Simulation summary

Calculations on MgCd2Se3 (Imm2) with r2SCAN+rVV10 yield a lattice thermal conductivity in its best direction at 300 K by the Boltzmann equation in r2SCAN of 5.72 W/(m K). Calculations on tetragonal Ti₃Os₂Zn (P4/mmm, No. 123) (element: Ti) with a learned potential, harmonic, on a structure that the potential relaxed and DFT didn't yield a lowest optical phonon at Γ (negative if imaginary) by a learned potential of 110 cm⁻¹, a highest phonon at Γ without the LO shift by a learned potential of 354 cm⁻¹, a lowest phonon among the waves that double the cell (negative if imaginary) by a learned potential of 56 cm⁻¹, a most imaginary phonon (negative, or 0 if there is none) by a learned potential of 0 cm⁻¹, a top of the phonon spectrum by a learned potential of 368 cm⁻¹ and a mean phonon frequency by a learned potential of 205 cm⁻¹. Experimentally, ZnGeAs2 (I-42d) has a density of 5.32 g/cm³ (chalcopyrite). With r2SCAN, we obtain for chalcopyrite ZnGeAs₂ (I-42d, No. 122) a density of 5.30 g/cm³, an energy above competing phases of -61 meV/atom and a cohesive energy of 3.00 eV/atom. With r2SCAN, we obtain for rhombohedral Ti₃Ni₄Zn (R-3m, No. 166) a shear modulus of 58 GPa and a Young's modulus of 155 GPa. With PBEsol, we obtain for rhombohedral HgPb₄ (R-3m, No. 166) a resistivity at 300 K of a square wire 8 nm wide of 29.2 μΩ cm. With r2SCAN with the coupling to phonons, we obtain for hexagonal Mo₂B₃ (P6₃/mmc, No. 194) a Sommerfeld coefficient γ in r2SCAN, with any correction for spin-orbit coupling of 9.72 mJ/(mol K²). With r2SCAN, we obtain for the (010) orthorhombic Cu₂CdGeSe₂S₂ surface (Pmn2₁, No. 31) a surface energy of 0.2 J/m2. Calculations on tetragonal LiCd₂GaS₄ (I-42m, No. 121) with r2SCAN yield a volume of 23 Å³/atom. Calculations on the (100) surface of Ta5V (Cmmm) with r2SCAN yield a work function of 4.7 eV. Calculations on the (001) surface of BaTi2O5 (Cmcm) with r2SCAN yield a surface energy of 0.8 J/m2. With r2SCAN, we obtain for rhombohedral Tb₂H₄Se (R-3m, No. 166) a formation energy of -1.1 eV/atom. With r2SCAN, we obtain for the (101) triclinic SrP₈ surface (P-1, No. 2) a work function of 4.0 eV.